Computed values

We ran DFT (r2SCAN) on Sr$_{2}$Au$_{3}$Al$_{4}$Si in P$\bar{4}$m2, #115 and found that its permittivity at 633 nm (ε1) is -6.8 and its permittivity at 633 nm (ε2) is 15. When Sc$_{4}$Cu$_{2}$AgGa in R$\bar{3}$m, #166 is calculated with DFT (r2SCAN), the permittivity at 633 nm (ε1) is 0.36 and the permittivity at 633 nm (ε2) is 11. We ran r2SCAN+rVV10 on Y$_{4}$GaTe$_{2}$S in P2/m, #10 and found that its permittivity at 633 nm (ε1) is 2.5 and its permittivity at 633 nm (ε2) is 8.0. When LaIr3Si2 in Imma is calculated with DFT (r2SCAN), the permittivity at 633 nm (ε1) is 7.8 and the permittivity at 633 nm (ε2) is 18. We ran DFT (r2SCAN) on SrCu$_{8}$As$_{4}$ in I4/m, #87 and found that its permittivity at 633 nm (ε1) is 7.4 and its permittivity at 633 nm (ε2) is 14. We ran DFT (r2SCAN) on Ti$_{3}$SbN in Cmcm, #63 and found that its permittivity at 633 nm (ε1) is -1.1 and its permittivity at 633 nm (ε2) is 17. When Y$_{6}$PN$_{2}$S$_{3}$ in C2/m, #12 is calculated with DFT (r2SCAN), the permittivity at 633 nm (ε1) is -0.84 and the permittivity at 633 nm (ε2) is 2.7. When CrNiRuAl in F$\bar{4}$3m, #216 is calculated with DFT (r2SCAN), the permittivity at 633 nm (ε1) is 5.3 and the permittivity at 633 nm (ε2) is 23. We ran DFT (r2SCAN) on Y$_{2}$Rh$_{6}$P in Fm$\bar{3}$m, #225 and found that its permittivity at 633 nm (ε1) is 3.6 and its permittivity at 633 nm (ε2) is 28. When BaPdAg$_{2}$In in Imm2, #44 is calculated with DFT (r2SCAN), the permittivity at 633 nm (ε1) is -9.0 and the permittivity at 633 nm (ε2) is 12. We ran DFT (r2SCAN) on Au$_{4}$GaAl in P4/mmm, #123 and found that its permittivity at 633 nm (ε1) is -11 and its permittivity at 633 nm (ε2) is 17. We ran DFT (r2SCAN) on Ta$_{2}$NiAl in P4mm, #99 and found that its permittivity at 633 nm (ε1) is 2.1 and its permittivity at 633 nm (ε2) is 22. We ran DFT (r2SCAN) on HgNi2S3 in P-3m1 and found that its permittivity at 633 nm (ε1) is 4.6 and its permittivity at 633 nm (ε2) is 18. When La$_{8}$GeP$_{3}$Te$_{4}$ in R$\bar{3}$m, #166 is calculated with r2SCAN+rVV10, the permittivity at 633 nm (ε1) is 6.0 and the permittivity at 633 nm (ε2) is 3.4. When LaIrSiN in P4/nmm is calculated with DFT (r2SCAN), the permittivity at 633 nm (ε1) is 6.6 and the permittivity at 633 nm (ε2) is 6.6. When TiRhCuZn in I$\bar{4}$m2, #119 is calculated with DFT (r2SCAN), the permittivity at 633 nm (ε1) is 5.0 and the permittivity at 633 nm (ε2) is 27. We ran DFT (r2SCAN) on CuInSn2 in R3m and found that its permittivity at 633 nm (ε1) is -22 and its permittivity at 633 nm (ε2) is 20. We ran DFT (r2SCAN) on CuAu5Si in P4/mmm and found that its permittivity at 633 nm (ε1) is -15 and its permittivity at 633 nm (ε2) is 9.3. We ran r2SCAN+rVV10 on SrZn2Sb2 in Amm2 and found that its permittivity at 633 nm (ε1) is 18 and its permittivity at 633 nm (ε2) is 3.8. When BiPdF$_{6}$ in Fm$\bar{3}$m, #225 is calculated with DFT (r2SCAN), the permittivity at 633 nm (ε1) is 2.4 and the permittivity at 633 nm (ε2) is 0.36. When Sc$_{6}$Cu$_{2}$Zn in Immm, #71 is calculated with DFT (r2SCAN), the permittivity at 633 nm (ε1) is -5.3 and the permittivity at 633 nm (ε2) is 15. We ran DFT (r2SCAN) on Nb$_{2}$MoFe in P4/mmm, #123 and found that its permittivity at 633 nm (ε1) is 4.7 and its permittivity at 633 nm (ε2) is 30. When Pt2AgZn2 in P4/mbm is calculated with DFT (r2SCAN), the permittivity at 633 nm (ε1) is -10 and the permittivity at 633 nm (ε2) is 13. We ran DFT (r2SCAN) on MgCo$_{2}$Ga in P4/mmm, #123 and found that its permittivity at 633 nm (ε1) is 2.1 and its permittivity at 633 nm (ε2) is 19. We ran DFT (r2SCAN) on Zr$_{4}$Co$_{3}$In$_{16}$ in P4/mmm, #123 and found that its permittivity at 633 nm (ε1) is 4.1 and its permittivity at 633 nm (ε2) is 22. When Pd$_{8}$Ga in I4/mmm, #139 is calculated with DFT (r2SCAN), the permittivity at 633 nm (ε1) is -11 and the permittivity at 633 nm (ε2) is 18. When LaScNi$_{2}$As$_{2}$ in P$\bar{3}$m1, #164 is calculated with DFT (r2SCAN), the permittivity at 633 nm (ε1) is 9.0 and the permittivity at 633 nm (ε2) is 17. When Y8Pt3Se4S in R-3m is calculated with DFT (r2SCAN), the permittivity at 633 nm (ε1) is 2.2 and the permittivity at 633 nm (ε2) is 4.4. When NbW$_{6}$Mo in P4/mmm, #123 is calculated with DFT (r2SCAN), the permittivity at 633 nm (ε1) is 0.81 and the permittivity at 633 nm (ε2) is 27. We ran DFT (r2SCAN) on CuAgAl2 in P4/mmm and found that its permittivity at 633 nm (ε1) is -21 and its permittivity at 633 nm (ε2) is 18. When Ba2Ag4AuGa3 in P-4m2 is calculated with DFT (r2SCAN), the permittivity at 633 nm (ε1) is -9.8 and the permittivity at 633 nm (ε2) is 15. We ran DFT (r2SCAN) on BaTa$_{5}$O$_{8}$ in P4/m, #83 and found that its permittivity at 633 nm (ε1) is 11 and its permittivity at 633 nm (ε2) is 6.8.